At the r2SCAN on r2SCAN+rVV10 geometries level, a surface Zn atom (bonded to 2 O and 2 F, and to O of the adsorbate; 2.6 Å below the adsorbate-free surface's top heavy atom) beside reacted acetylacetone (enol) (split into C5H7O2 (on Zn) and H (on O)) on wurtzite ZnO(10-10) bearing 11.9 F per nm² after fluorination (coverage 0.75 per nm²) (remark: the surface is metastable, as it has a lower form; other products may be lower) shows a Bader charge of Zn (ground state) of 1.40 e and a Bader charge of Zn (with the core hole, counting its charge) of 2.01 e.

According to LAK with a full core hole on r2SCAN geometries, an O atom (neighbours Ga at 1.95 Å (which has 5 O), In at 2.07 Å (5 O), In at 2.07 Å (6 O)) in InGaZnO4 in a low-density amorphous state at 5.24 g/cm³ (defect-free, quenched sample 6, 1 eV broadening, energy scale calibrated to ZnO's measured peak) (remark: not checked against measurements; a learned potential made the glass) has a peak cross-section of the O K-edge absorption (1st of 2 peaks) of 0.87 Mb and a peak cross-section of the O K-edge absorption (2nd of 2 peaks) of 0.60 Mb.

According to DD-r2SCAN, a vacancy of Si next to interstitial H in α-quartz SiO2 (P3221) (in its lowest form at each charge) (remark: depends on the cell's size; not checked against measurements) has a relaxation volume (charge +1, Fermi level at the valence band top) of -7.7 Å³ and a relaxation volume (charge +1, Fermi level at the conduction band bottom) of 13.0 Å³.

According to ωB97X-D3(BJ), the reactant complex of the gas-phase abstraction Cu(Me-amd) + CH3 → Cu(CH3NC(CH2)NCH3) + CH4 (doublet; Me-amd: N,N'-dimethylacetamidinate) has an entropy at 298 K and 1 bar relative to the separated reactants of -146.3 J/(mol K), a Cu-C distance (additional bond between the two reactants) of 1.92 Å, a Cu-C Mayer bond order (additional bond between the two reactants) of 1.02, a total Hirshfeld charge on the first reactant's atoms of 0.32 e and a net spin population on the first reactant's atoms of 0.92.

According to r2SCAN-D4//ωB97X-D3(BJ), the gas-phase conversion of Ta(CH3)3Cl2 to Ta(CH3O)(CH3)3Cl via protonolysis by CH3OH with release of HCl (remark: the same calculation in ωB97M-V missed its lab check on activation energies) has an activation enthalpy at 298 K (from separated reactants, singlet path) of 7.0 kJ/mol.

At the r2SCAN+rVV10 level, the reaction OH* + H2S → SH* + H2O (surface group's replacement) on hydroxylated anatase-phase TiO2 (001), terminal OH site density 4.7 per nm² (1.28 nm² cell) (remark: not checked against measurements) shows an activation barrier (from the adsorbed state) of 0.70 eV, a transition-state energy (relative to the separated reactants) of 0.24 eV, a reverse barrier (from the adsorbed products) of 0.27 eV and an overall barrier (largest rise from any state to a later one, desorption included) of 1.08 eV.

At the r2SCAN on HSE06 geometries level, Na on Al's site in wurtzite AlN (P63mc) (charge 0, spin 1, about Cs symmetry) shows a net spin on all the Al atoms of -0.01 electrons, a net spin on all the N atoms of 1.95 electrons and a net spin on all the Na atoms of 0.05 electrons.

According to HSE06 on r2SCAN+rVV10 geometries, SrZrO3 (perovskite, 8 f.u. cell, 6 Hf in place of Zr) (one quasi-random cell, stress-free, space group P21/m) (remark: not checked against measurements) has a calculated band gap of 5.67 eV.

According to DFT (r2SCAN), an Au_Al center in ordered In0.5Al0.5P (P-4m2) (remark: this charge state isn't settled) has a distance from the Au atom to its nearest neighbour, P (charge +1) of 2.39 Å, a displacement of the Au atom from the lattice site (charge +1) of 0.15 Å, a distance from the Au atom to its nearest neighbour, P (charge 0) of 2.43 Å, a displacement of the Au atom from the lattice site (charge 0) of 0.03 Å, a distance from the Au atom to its nearest neighbour, P (charge -1) of 2.44 Å and a displacement of the Au atom from the lattice site (charge -1) of 0.04 Å.

According to r2SCAN+rVV10, wurtzite AlN co-doped with In (16.7% of cation sites) and Y (16.7% of cation sites) (stress-free, one quasi-random Al32In8Y8N48 cell, uniform polarization reversal through the layered hexagonal structure) has a volume per cation site (at the transition state) of 23.51 Å³, a c/a ratio (at the transition state) of 1.297 and a calculated band gap (at the transition state) of 2.06 eV.

According to rev-vdW-DF2, the reaction Co(iPr-amd)2* → Co(iPr-amd)* + iPr-amd* on Si-terminated CoSi2(111) precovered with 4.0 CH3 per nm² (1.49 nm² cell, iPr-amd: N,N'-diisopropylacetamidinate) (remark: this method missed its lab check on clean surfaces' barriers; the surface itself rearranges; the program warned about an electronic state; a lower path may have been missed; DFT didn't follow the whole path) has an activation barrier from the adsorbed reactant of 1.68 eV and an energy of the transition state relative to the gas-phase reactant of 0.37 eV.

At the HSE06 on r2SCAN geometries level, an O atom (bonded to 1 Ga and 2 Zn; 3.44 Å from the defect) at an O vacancy (charge +2; the missing O was bonded to 2 Ga and 1 Zn; nearest metals Zn at 2.5 Å, Ga at 2.9 Å, Ga at 2.9 Å, Zn at 2.9 Å and Ga at 3.1 Å) in gallium zinc oxide (amorphous, 1 Ga per 1 Zn) (remark: such values missed their lab check; a learned potential made the glass; includes a lasting rearrangement of the glass) shows a quadrupole coupling C_Q of ¹⁷O of 5.46 MHz.

At the rev-vdW-DF2 level, H2O on CH2CHCH2-precovered Ir(111) (2.9 CH2CHCH2/nm²) (1.03 nm² cell) shows a net Bader charge on the adsorbate of -0.05 e, a work function change on adsorption of 0.47 eV and a highest harmonic wavenumber of the adsorbate of 3597 cm-1.

According to r2SCAN on HSE06 geometries, a S_O center in ordered Hf0.5Zr0.5O2 (Pc) (polar orthorhombic phase, Hf and Zr in alternate (001) planes, charge +1, spin 1/2, on the O site with 2 Hf and 1 Zr at a mean 2.11 Å, about C1 symmetry, nucleus: Zr with 6 O at 2.03 to 2.35 Å and 1 S at 2.50 Å, 2.5 Å from the atom with the most spin) (remark: this charge is never the stable one; the isotropic part is numerically unsure by about 3 MHz; the isotropic part lacks core polarization; in a test radical the isotropic part was over 25% off the all-electron value) has an isotropic ⁹¹Zr hyperfine coupling a of 8.05 MHz.

According to LAK on r2SCAN geometries, MgZnO2 (Pmc21) with Si replacing 6.25% of the Mg atoms, i.e. 1.3×10²¹ Si atoms per cm³ (ordered alloy, periodic array of neutral dopants, at the undoped r2SCAN lattice, no spin-orbit coupling) (remark: not checked against measurements) has a Fermi level above the conduction band edge (undoped host with as many electrons in jellium) of 1.560 eV.

At the rev-vdW-DF2 level, the reaction Hf(N(CH3)2)(Cp)* → Hf(N(CH3)2)* + (Cp)* on Hf/N-terminated HfN(100) (remark: this method puts whole depositions too far uphill) shows a reaction energy (each species adsorbed separately) of 1.35 eV.

According to DFT (r2SCAN), Be-doped polar orthorhombic ZrO2 (Pca2₁) with Be on 3.12% of cation sites and charge-compensating vacancies on 1.56% of O sites (clamped to the polar phase's (111) plane at +2% biaxial strain, in its own lowest orientation, one quasi-random Zr31BeO63 cell) (remark: not checked against measurements) has a calculated band gap (counting any defect levels) of 4.22 eV.

At the DFT (r2SCAN) level, an O atom (bonded to 2 In and 1 Ga; 3.72 Å from the defect) at an O vacancy holding two H (charge +2; as one H on metal and a hydroxyl; the missing O was bonded to 2 In, 1 Ga and 1 Zn; nearest metals Zn at 2.0 Å, In at 2.2 Å, In at 2.3 Å, Ga at 2.5 Å and In at 3.4 Å) in amorphous multicomponent oxide with In, Ga and Zn cations in a mole ratio of 1:2:1 (remark: such values missed their lab check; a learned potential made the glass) shows a quadrupole coupling C_Q of ¹⁷O of 5.35 MHz and a field-gradient asymmetry η of 0.43.

According to DFT (r2SCAN), Nb migration by the interstitial mechanism in Ti3SiC2 (P63/mmc) (remark: not checked against measurements; a lower, disordered structure isn't counted) has a migration barrier (within the (001) plane) of 0.23 eV, a solution energy at the highest saddle (against bulk Nb) of 2.74 eV, an energy of the true interstitial above the lowest form, where it takes a host atom's site of 0.01 eV and a migration barrier as a true interstitial, never resting on a host atom's site of 0.89 eV.

At the HISS level, a Si dangling bond with two Si back bonds and one O back bond near the Si(001)/HfSiO4 interface after F addition (0.6 Å into the Si from interface 2, the lower (001) face of Si against HfSiO4) (remark: one site in one model; shallow levels aren't counted; a lower structure may be missing) shows a stable charge across the gap of Si of 0.00 e.

At the DFT (r2SCAN) level, InAlP2 (P-4m2) with Ge on 3.12% of the In sites (3.4×10²⁰ cm⁻³) (ordered alloy, periodic array of neutral dopants, at the undoped r2SCAN lattice, no spin-orbit coupling) (remark: not checked against measurements) shows a magnetic moment per dopant of 0.70 μB, a magnetic moment on Ge of 0.11 μB and a magnetic moment on Ge's neighbors of 0.20 μB.

At the r2SCAN on PBEsol geometries level, randomly distributed P_Al substitutional defects in CuAl2 (I4/mcm) (11.9 per 100 lattice sites, or 18% of the Al sites) (remark: many defects may have changed form on relaxing; not fully relaxed) shows a rough share of the projected density of states at the Fermi level (on Cu) of 52 %, a rough share of the projected density of states at the Fermi level (on Al) of 34 % and a rough share of the projected density of states at the Fermi level (on P) of 14 %.

At the DFT (r2SCAN) level, diffusion of the pair of substitutional B and a vacancy on Si sites along the coincidence interface of Si-terminated NiSi2(111) with Ti-terminated TiN(111) (matched at 7:12 surface cells, rotated by 10.9°, TiN strained by -2.8% and -2.8%) (remark: this method missed its lab check; an idealized interface) shows a segregation energy from the same defect in bulk NiSi2 (negative if bound) of -0.72 eV.

According to r2SCAN+rVV10, a loss peak (mostly the antisymmetric stretch of H bonded to Mo and Si) in the infrared difference spectrum (after less before, reacting groups only, field normal to the surface, 20 cm-1 line width) of the step SiH2* → SiH* + H* (earlier: SiH4 dissociates at its bond to H, then the fragment gives H to the face) on bare Mo(110) (1.1 nm² cell) (remark: not checked against measurements; the product may have lower forms) has an infrared intensity lost (per cell, as that of one line of the same height) of 1.0 km/mol.

At the DFT (r2SCAN) level, polar Pca2₁ orthorhombic ZrO2 ((011) film at +1% biaxial strain, uniform polarization reversal through the tetragonal structure) (remark: not checked against measurements) shows a switching barrier of 42.2 meV per formula unit and a spontaneous polarization (half the charge switched along c) of 48.7 μC/cm².

At the TASK on r2SCAN geometries level, Ce-substituted α-Ga2O3 (R-3c, 1.56% Ce on the Ga site, 6.5×10²⁰ cm⁻³) (periodic array of neutral dopants, at the undoped r2SCAN lattice, no spin-orbit coupling) (remark: not checked against measurements; dopant states pin the Fermi level, so the carrier count is an estimate) shows a Fermi level above the conduction band edge (undoped host with as many electrons in rigid bands) of 0.283 eV and a density of states at the Fermi level (undoped host with as many electrons in rigid bands) of 6.2e+20 per eV per cm³.

At the RPBE on r2SCAN geometries level, a Be_Ta center in TaSi2 (P6_222) (remark: not checked against measurements) shows a solution energy (against bulk Be and bulk Ta) of 3.28 eV.

According to DFT (r2SCAN), an In atom (bonded to 6 O at 2.17 to 2.28 Å) in indium zinc oxide (amorphous, 5 In per 1 Zn) (defect-free, quenched sample 6) (remark: such values missed their lab check, which had only other elements; a learned potential made the glass) has a quadrupole coupling C_Q of ¹¹⁵In of 132 MHz and a field-gradient asymmetry η of 0.77.

According to HISS, the Zn_Ga–Vac_Ga pair in wurtzite GaN (P6_3mc) (net spin 1 μB at charge +1 and 0 μB at charge 0) (remark: the same atoms are lower as another defect; such values missed their lab check) has a vertical emission energy if radiative (electron capture at charge +1) of 1.74 eV, a vertical photoionization energy (electron release from charge 0) of 3.23 eV, a vertical emission energy if radiative (hole capture at charge 0) of 0.83 eV and a vertical photoionization energy (hole release from charge +1) of 2.32 eV.

According to r2SCAN+rVV10 + harmonic transition-state theory on rescaled rev-vdW-DF2 geometries and vibrations, B diffusion into the W(100) surface (1.2 B atoms/nm², from its most stable site up to 2.15 Å deep to that 2.15 to 4.3 Å deep) (remark: not checked against measurements; a host atom moved far off its site; a lower route may have been missed) has a log10 of the rate constant in s⁻¹ (200 °C) of -25.4, a log10 of the rate constant in s⁻¹ (300 °C) of -18.8 and a log10 of the rate constant in s⁻¹ (400 °C) of -14.1.

At the r2SCAN+rVV10//rev-vdW-DF2 level, the reaction Ti(N(CH3)2)3(Cp)* → Ti(cyclo[CCHCHCHCH])(N(CH3)2)3* + H* on Si-terminated C54-TiSi2(111) precovered with 8.8 Cl per nm² (1.82 nm² cell) (remark: the same calculation in rev-vdW-DF2 missed its lab check on clean surfaces' barriers; the surface itself rearranges; counts from the reactant's rearranged layer; the top may be too high, as its layer is in a higher form than the reactant's; may include a further rebuilding of the surface; the clean surface was searched harder than the layer; it binds differently on the clean surface) shows an energy of the transition state less that on the clean surface, both relative to the gas of 2.39 eV.

According to HISS, Al on Si's site near the interface of SiO2 on Si(001) (model 3) (1.6 Å into the amorphous SiO2 from interface 2, at a site bonded to 4 O) (remark: one site in one model; shallow levels aren't counted) has a stable charge across the gap of Si of -1 e.